DFT results

CrB-type CaSi(001) surface, slab thickness = 7.7 Å; RPBE; density of states within about 0.2 eV of the Fermi level: 0.487 states/eV per atom